Calculated properties

Crystal; Space group; Case; Theory; Remark; Formation enthalpy [eV]
Bi2 In3 Sb1; P3m1, No. 156; neutral Bi on the Sb site (BiSb), 24-atom supercell, elemental reference states; PW91; doubtful: it includes the strain energy of another functional's geometry; 0.34
B1 LiF; -; neutral Li vacancy defect (VLi), supercell size: 54 atoms, chemical potential limit: Li-rich; DFT-PBE; -; 6.61
F1 Li4 N1; I41/a, No. 88; neutral N vacancy defect (VN), 24-atom supercell, elemental reference states; SevenNet-l3i5 (machine-learned potential); -; 3.65
alpha-Mg3Sb2; -; neutral Mg vacancy defect (VMg) (6-fold site), supercell size: 45 atoms, chemical potential limit: Mg-rich; PET-OMat-S (machine-learned potential); -; 1.32
Mg1 O6 Sr2 W1; I4/m, No. 87; neutral Mg vacancy defect (VMg), 40-atom supercell, elemental reference states; DFT (LDA); -; 9.98
trigonal Se; P3121; neutral O interstitial, 27-atom cell, from the pure elements; DFT-PBE; -; -0.32
RbNiCl3; P63/mmc; neutral Rb vacancy, 30-atom cell, from the pure elements; DFT-PBE; doubtful: it includes the strain energy of another functional's geometry; 4.16
CsAuBr3 perovskite; I4/mmm; neutral Au vacancy (4-fold site), 30-atom cell, from the pure elements; MACE-MPA-0 (machine-learned potential); -; 0.93